We ran LDA+SOC on hexagonal CaAgBi in P63mc and found that its energy of formation is -0.6 eV/atom. We ran r²SCAN on tetragonal HfZrIr2Co2Cd2 in P-4m2 (cell parameters taken from HfZrIr2Co2In2) and found that its bulk modulus is 161 GPa. When hexagonal Ti4GeC2P in P-6m2 is calculated with PET-MAD-S 1.6 (machine-learned potential), the lowest optical phonon at the zone centre (negative if imaginary) is 101.1 cm⁻¹. We ran GGA-PBEsol on orthorhombic CdHg3STe3 in Amm2 and found that its bulk modulus is 44 GPa. When CsHI2 in I4/mcm is calculated with DFT-LDA, the energy of formation is -1.1 eV/atom. When orthorhombic Sc2ZrNiCu2Al3 in Amm2 is calculated with HSE, the volume is 16 Å³/atom. We ran r²SCAN on cubic Ag2HfSO6 in Fm-3m and found that its mean electron mass is 0.33 m_e. When tetragonal WNi7 in I4/mmm is calculated with HSE, the density of states within about 0.2 eV of the Fermi level is 0.501 states/eV per atom. When monoclinic C2H3AuClN in P21/m (under 1 GPa) is calculated with HSE06+D3(BJ), the lowest optical phonon at the zone centre (negative if imaginary) is 27.56 cm⁻¹. When tetragonal Cr2N in P42/mnm is calculated with RPA@r²SCAN, the energy relative to the P-31m structure is 60.01 meV/atom. We ran MS-PBEl on HfZr7C4O in R3m and found that its energy of formation is -1.1 eV/atom. We ran PET-OMat-S (machine-learned potential) on monoclinic Na3BrI2 in Cm (Cm configuration, 50% heteroatomic pairs) and found that its energy relative to the Imm2 order is 1.677 meV/atom.